First-principles data

PET-OMat-S (machine-learned potential) predicts that WMoN2 (space group Pmma) has a heat of formation of -0.38 eV atom⁻¹.